hexagonal InGaO3 in P63/mmc, -1.5% uniaxial strain along [11-20] by r2SCAN => static dielectric constant 12
GaAlS2 in P-6m2 by LDA => bulk modulus 35 GPa
BaCuSn3 in I4mm by r2SCAN+rVV10 => volume 26 Å³/atom
B2 RhAl, biaxially strained by -1% in the (111) plane by SCAN => calculated band gap 0.0 eV
gold fluoride (AuF) in I41/amd, tetragonal by HSE06@PBE => calculated band gap 1.3 eV
Sn4Te5Se3 in P3m1, trigonal by rVV10 => density of states within about 0.4 eV of the Fermi level 0.591 states/eV per atom
titanium platinum tin silicide (Ti4Pt4SnSi3) in P-43m, cubic by LAK => electron effective mass 0.62 m_e
chalcopyrite CuTlSe2 by SevenNet-0 (machine-learned potential) => highest zone-centre vibration of the computed cell 172.8 cm⁻¹
niobium vanadium oxide (NbVO5) in Ama2, orthorhombic by PBEsol (remark: without LO-TO splitting) => highest zone-center phonon 1037 cm-1
NiAgCu3 intermetallic in Imm2, orthorhombic by EAM (force field) => bulk modulus 119 GPa
zirconium indium silicide (Zr3In2Si) in P4/mmm, tetragonal by HSE06 => calculated band gap 0.0 eV
perovskite LaLuO3, biaxially strained by +2% in the (001) plane by PBEsol => lowest optical phonon at the zone centre (negative if imaginary) 74.31 cm⁻¹, mean electronic relative permittivity 4.753, long-wavelength refractive index (mean over directions) 2.180
TiZr4 intermetallic in R-3m, rhombohedral by WC => density of states within about 0.2 eV of the Fermi level 1.987 states/eV per atom
lithium silver lead fluoride (LiAgPbF6) in P312, trigonal by SevenNet-0 (machine-learned potential) => formation energy -1.9 eV/atom
PtS2Cl6 in P-1, triclinic by rVV10 => lowest optical phonon at the zone centre (negative if imaginary) 59.26 cm⁻¹
V6Pd2CuAu in Amm2 by HSE06 => volume 14 Å³/atom